Simulation summary

With EAM (force field), we obtain for Ta5Co4Mo (space group P4/mmm) an incompressibility of 172 GPa.
With MACE-MPA-0 (machine-learned potential), we obtain for ordered Ga0.2Al0.8P0.2Sb0.8 (space group R3m, no. 160) an incompressibility of 57 GPa.
With PBEsol, we obtain for ordered Ba0.5Ca0.5MoO4 (space group I-4, no. 82) an incompressibility of 70 GPa.
With PET-OMat-S (machine-learned potential), we obtain for Cu3PdMg2 (space group R-3m, no. 166) an incompressibility of 99 GPa.
With PET-OMat-S (machine-learned potential), we obtain for Co7Ir2Ru3 (space group P3m1, no. 156) an incompressibility of 210 GPa.
Calculations on CuRu5W2 (space group Amm2, no. 38) with HSE06 yield an incompressibility of 327 GPa.
Calculations on Ag12Bi3Sn (space group P4/mmm) with PET-OMat-S (machine-learned potential) yield an incompressibility of 69 GPa.
With PET-OMAD-S (machine-learned potential), we obtain for Sn2Ta (space group P6_422, no. 181) an incompressibility of 128 GPa.
With PBEsol, we obtain for InGa2Al3P6 (space group R3) (on the lattice of InGa2Al3As6) an incompressibility of 48 GPa.
With PBEsol, we obtain for rock-salt GaP an incompressibility of 101 GPa. Experimentally, GaP (cubic, F-43m) has a bulk modulus of 89 GPa.
Calculations on Zr2LaNaO6 (space group P4/mmm, no. 123) with MACE-MPA-0 (machine-learned potential) yield an incompressibility of 166 GPa.
Calculations on Cr4BC (space group I422, no. 97) with MACE-MPA-0 (machine-learned potential) yield an incompressibility of 342 GPa.